DFT results

In diffusion along the symmetric tilt grain boundary of hcp Ru with boundary plane (11-21) and tilt axis [1-100] was studied in DFT-PBEsol (remark: the same calculation in r2SCAN missed its lab check), where its segregation energy from its most stable site in bulk Ru (negative if bound) equals -0.56 eV.
Mo diffusion along the coincidence interface of Ru(0001) with Ti-terminated TiN(111) (lattices matched 16:13 by surface cells, in-plane rotation 13.9°, TiN lattice strained to fit by 0.3% and 0.3%) was studied in DFT (r2SCAN) (remark: this method missed its lab check; an idealized interface), where its segregation energy from its most stable site in bulk Ru (negative if bound) equals -0.11 eV.